Calculated properties

Q: What does r²SCAN give for a (0001) slab of RhPd₃As₈ (rhodium palladium arsenide) (No. 148) (3.5 Å film)?
A: The density of states within about 0.2 eV of the Fermi level is 0.403 states/eV per atom.

Task: estimate the BLYP result for the Ta-Mo compound TaMo₂ (No. 227) (remark: doubtful: it includes the strain energy of another functional's geometry).
Answer: energy of formation 0.08 eV per atom

Q: What does r²SCAN give for a neutral Ge vacancy in SrCoGe2 (R-3m) (32-atom cell, from the pure elements)?
A: The defect formation energy is 1.50 eV.

Task: estimate the r2SCAN+D3(BJ)-ATM result for a sheet of InGaSeTe (P3m1) (1 layer).
Answer: energy of formation -0.42 eV per atom